interstitial N2 molecule in InGaZnO4 (amorphous, 270 K/ps cooling), E_F at the CBM, relative to N2 gas by DD-PBE0 (remark: a learned potential made the glass; not checked against measurements; without dispersion) -> standard deviation over sites beside voids of the formation energy (charge 0) 0.34 eV